First-principles data

With DFT (LDA), we obtain for Al3As2Sb (P3m1) ((0001) biaxial strain, ε = -1%) a hole effective mass mh* harmonically averaged over directions of 0.279 m_0, an E_strain of 2.408 meV atom⁻¹ and a mean biaxial stress (tension positive) of -1.543 GPa. Calculations on double perovskite Rb2AgSbCl6 with DFT-r2SCAN yield a hole effective mass mh* harmonically averaged over directions of 0.386 m_0. With DFT-PBEsol, we obtain for K2Zn6O7 (P42/mnm) ((001) biaxial strain, ε = -0.8%) (remark: doubtful) a hole effective mass mh* harmonically averaged over directions of 1.099 m_0. Calculations on Cd2Zn2S3Se (P3m1) (+2.4% uniaxial strain along [1-100]) with PBE+D3(BJ) yield a hole effective mass mh* harmonically averaged over directions of 0.406 m_0, an E_strain of 2.132 meV atom⁻¹ and an applied uniaxial stress (σ > 0 for tension) of 1.239 GPa. With BLYP, we obtain for SrPbTi2O6 (I-42m) (remark: doubtful) a hole effective mass mh* harmonically averaged over directions of 1.093 m_0. Calculations on GaAl2SbAs2 (I-4m2) (at 4 gigapascals) with r2SCAN+D3(BJ) yield a hole effective mass mh* harmonically averaged over directions of 0.216 m_0. With PBE+D3, we obtain for AlBN2 (P-6m2) (remark: doubtful) a hole effective mass mh* harmonically averaged over directions of 1.943 m_0. Calculations on β-GaAlO3 (uniaxial strain ∥ [100]: -1.6%) with DFT-PBEsol yield a hole effective mass mh* harmonically averaged over directions of 3.498 m_0, an E_strain of 1.301 meV atom⁻¹ and an applied uniaxial stress (σ > 0 for tension) of -2.514 GPa. With DFT-r2SCAN, we obtain for ZrSiC2 (P63mc) a hole effective mass mh* harmonically averaged over directions of 0.719 m_0, a GH of 26.93 GPa, a Young's modulus (Voigt–Reuss–Hill average) of 76.60 GPa, a C11 of 222.2 GPa and a C12 of 153.1 GPa. With DFT (LDA), we obtain for InScN2 (P3m1) (+2% uniaxial strain along [1-100]) (remark: doubtful) a hole effective mass mh* harmonically averaged over directions of 0.705 m_0. With DFT-PBEsol, we obtain for GeSi7 (Amm2) (-0.5% biaxial strain in the (100) plane) a hole effective mass mh* harmonically averaged over directions of 0.209 m_0. Calculations on NaLiBa2Sb2 (P-62m) with DFT-PBE yield a hole effective mass mh* harmonically averaged over directions of 0.224 m_0. Calculations on MgSnZnO3 (P3m1) with DFT-r2SCAN yield a hole effective mass mh* harmonically averaged over directions of 4.008 m_0. With DFT-PBE, we obtain for Rb4ZrSe4 (P-43m) ((110) biaxial strain, ε = +1%) (remark: doubtful) a hole effective mass mh* harmonically averaged over directions of 5.163 m_0. With DFT-r2SCAN, we obtain for titanium orthosilicate (Pnc2) ((001) biaxial strain, ε∥ = -3%, ε⊥ = 0) a hole effective mass mh* harmonically averaged over directions of 1.711 m_0. With PBE+D3(BJ), we obtain for dolomite-type MgCdC2O6 (R-3) (+5.4% shear strain between [1-100] and [0001]) (remark: doubtful) a hole effective mass mh* harmonically averaged over directions of 2.844 m_0. Calculations on bismuth(III) bromide (P6322) with DFT (LDA) (remark: doubtful) yield a hole effective mass mh* harmonically averaged over directions of 1.419 m_0. Calculations on Na2AuClBr2 (P3m1) with DFT-PBEsol yield a hole effective mass mh* harmonically averaged over directions of 1.129 m_0. Calculations on Sn2GeSiO8 (C2/m) with DFT-PBE yield a hole effective mass mh* harmonically averaged over directions of 1.440 m_0. With BLYP, we obtain for InGa3Al2N6 (P3m1) a hole effective mass mh* harmonically averaged over directions of 0.750 m_0. With DFT (LDA), we obtain for Au3TaS2Te2 (Cmm2) ((010) biaxial strain, ε = -1.6%) a hole effective mass mh* harmonically averaged over directions of 0.262 m_0, an E_strain of 4.073 meV atom⁻¹ and a mean biaxial stress (tension positive) of -1.552 GPa. With AM05, we obtain for cadmium zirconate (R3c) ((10-10) biaxial strain, ε = -0.5%) a hole effective mass mh* harmonically averaged over directions of 2.259 m_0, an E_strain of 0.465 meV atom⁻¹ and a mean biaxial stress (tension positive) of -1.162 GPa. With DFT-PBEsol, we obtain for diberyllium carbide (Fm-3m) (uniaxial strain ∥ [111]: -0.75%) a hole effective mass mh* harmonically averaged over directions of 0.297 m_0, an E_strain of 0.575 meV atom⁻¹ and an applied uniaxial stress (σ > 0 for tension) of -3.651 GPa. With DFT-PBEsol, we obtain for Cu3In2AlO6 (C2/m) ((001) biaxial strain, ε = +2%) (remark: doubtful) a hole effective mass mh* harmonically averaged over directions of 2.967 m_0.